ωB97M(2) with measured sublimation enthalpies predicts that the reaction Ru(CH3)Cp(CO)2(g) + 14 H2O(g) → Ru(s) + 8 CO2(g) + 18 H2(g) (remark: the same calculation in ωB97M-V missed its lab check) has a ΔH(298 K) of reaction of 4.78 eV.